Computed values

1. Mo$_2$VReTe$_8$ [Imm2, orthorhombic], under biaxial strain of +2% in the (010) plane: evGW@r2SCAN theoretical band gap 0.67 eV
2. TaW$_4$Mo$_5$ [P4/mmm, tetragonal]: r2SCAN meta-GGA theoretical band gap 0.00 eV